RPBE on r2SCAN geometries gives the point defect Snᵢ in zirconium nitride ZrN [Fm3̄m, #225] (remark: not checked against measurements; it pushes an atom of N off its site) a solution energy (against bulk Sn) of 11.83 eV.

RPBE//r2SCAN+rVV10 predicts that the reaction O-SiH(NMe2)2* → O-SiH2(NMe2)* + MeN=CH2 (β-hydride elimination; following O-H* + SiH(NMe2)3 → O-SiH(NMe2)2* + HNMe2; the grafted Si is bonded to one O of the surface) on α-cristobalite SiO₂(101) with 4.9 single Si-OH groups per nm² (1.63 nm² surface cell) (remark: not checked against measurements; a lower path may exist) has an activation barrier of 2.89 eV and a reverse barrier (from the adsorbed products) of 1.63 eV.